Crystal & Symmetry & System & Method & Remark & Result \\
\hline
B20 RuGe & P213 & Se substituting for Ru, 1 in 16 & r2SCAN0 & doubtful & net μ_spin per cell 0.250 μ_B; highest spin moment of any atom 0.243 μ_B \\
In3Ga3AlSb7 & Cm & neutral H interstitial, 42-atom cell & N12 & doubtful & net μ_spin per cell 0.375 μ_B; highest spin moment of any atom 0.050 μ_B \\
sodium chromium selenide NaCrSe₂ & P3̄m1 & neutral Na vacancy, simulation box of 36 atoms & r2SCAN+rVV10 & doubtful: the moment doesn't fit the electron count, so bands are partly filled on this k-mesh & net μ_spin per cell 26.14 μ_B; highest spin moment of any atom 3.072 μ_B \\
CsSnF₂Br & Cm & neutral Li interstitial defect, simulation box of 35 atoms & GGA-PBEsol & - & net μ_spin per cell 1 μ_B \\
brownmillerite Ca₂Al₂O₅ & - & substitutional Ge impurity at the Al site (4-fold site), sublattice concentration 1/8 & N12 & - & net μ_spin per cell 1 μ_B; highest spin moment of any atom 0.228 μ_B \\
magnesium cadmium zinc selenide Mg₃CdZn₂Se₆ & Cm & substitutional P impurity at the Se site (site 2 of 6), sublattice concentration 1/18 & r²SCAN & - & net μ_spin per cell 1 μ_B; highest spin moment of any atom 0.352 μ_B \\
K2ZrF6 & C2/c & neutral K interstitial, 54-atom cell & HLE16 & - & net μ_spin per cell 1 μ_B; highest spin moment of any atom 0.780 μ_B \\
Bi2MnNiO6 & P21/c & neutral Ni vacancy, 40-atom cell & r²SCAN & - & net μ_spin per cell 16 μ_B; highest spin moment of any atom 2.607 μ_B \\
Sr₂TeBr₂ & R3̄m & neutral H interstitial defect, simulation box of 35 atoms & rVV10 & - & net μ_spin per cell 1 μ_B; highest spin moment of any atom 0.302 μ_B \\
FeCoNiB3 & Cm & neutral B vacancy (site 4 of 6), 36-atom cell & GGA-PBEsol & doubtful & net μ_spin per cell 3.442 μ_B \\
Rb3KS2 & P-4m2 & P substituting for S, 1 in 8 & PBEsol+D3 & - & net μ_spin per cell 1 μ_B; highest spin moment of any atom 0.733 μ_B \\
rubidium copper bromide RbCu₂Br₃ & Cmcm & neutral Br vacancy (5-fold site), simulation box of 24 atoms & GGA-PBEsol & - & net μ_spin per cell 0.926 μ_B; highest spin moment of any atom 0.111 μ_B \\
InAl2BP4 & Pm & Sn substituting for P (site 4 of 4), 1 in 16 & TM & doubtful & net μ_spin per cell 0.466 μ_B; highest spin moment of any atom 0.099 μ_B \\
KLi2SbSe4 & I-42m & Br substituting for Se, 1 in 16 & GGA-PBEsol & - & net μ_spin per cell 0.924 μ_B; highest spin moment of any atom 0.148 μ_B \\
chalcopyrite CuInSe₂ & - & substitutional Ta impurity at the In site, sublattice concentration 1/8 & GGA-PBEsol & doubtful: the moment doesn't fit the electron count, so bands are partly filled on this k-mesh & net μ_spin per cell 1.778 μ_B; highest spin moment of any atom 0.837 μ_B \\
Na4OI2 & I4/mmm & Te substituting for I, 1 in 10 & GGA-PBEsol & - & net μ_spin per cell 1 μ_B; highest spin moment of any atom 0.270 μ_B \\